1. anti-CdCl2-type Cs2O (R-3m): HSE06 hybrid DFT calculated band gap E_g 2.27 eV; vs measured: band gap 2.0 eV (approximate)